{"formula": "C30H30N2O16Y2", "sg": "#2", "xc": "r²SCAN+rVV10 shifted to the HSE06 gap", "index of refraction at 589 nm for light polarized 50° from the c-axis": 1.72, "refractive index at 589 nm in a direction 12° from the a axis": 1.76, "refractive index at 589 nm in a direction 21° from the b axis": 1.79}
{"formula": "SrSbAsO6", "sg": "#149", "xc": "r²SCAN", "effective mass of holes in the a–b plane [m₀]": 8.5, "effective hole mass along the crystallographic c axis [m₀]": 5.5}